- InAlGa2As3Sb in Cm, No. 8: LDA energy of mixing from InGa3As3Sb and InAl3As3Sb in the Cm structure 12.67 meV/atom